compound	case	theory	remark	vertical transition level for charge +2 to +1 above the VBM of 4H-SiC [eV]	Franck-Condon shift in the final state of the +2 → +1 charge transition [eV]	vertical transition level for charge +1 to +2 above the VBM of 4H-SiC [eV]	Franck-Condon shift in the final state of the +1 → +2 charge transition [eV]	ΔQ (+2/+1) [amu^½ Å]
interstitial C near the polar-face SiO2/4H-SiC interfaces, model 3	5.4 Å deep on the 4H-SiC side of interface 2, C-face 4H-SiC(000-1)/SiO2, 1 C + 2 Si bonds at q = +2, 4 Si bonds at q = -2	HSE06	one site in one model; this method missed its lab check	1.31	0.54	0.24	0.54	1.2